First-principles data

With ωB97M-V/SMD//B3LYP-D4 with no outer waters, we obtain for [Ba(C₄H₄O₆)(H₂O)₇](aq) (distorted bicapped square antiprismatic, singlet, ligand bound by 2 alcohol OH and 1 carboxyl O, protonated at coordinated alcohol O ×2; ligand, in any protonation state: L-tartrate) a lowest Wiberg bond order from Ba to the ligand's alcohol OH of 0.03, a highest Wiberg bond order from Ba to the ligand's alcohol OH of 0.04, a WBI_min(Ba–OH2) of 0.03 and a maximum Ba–OH₂ Wiberg bond index of 0.04.